Simulation summary

- ZrTi3N2 in Amm2: LDA (remark: doubtful: it includes the strain energy of another functional's geometry) E_f -1.6 eV per atom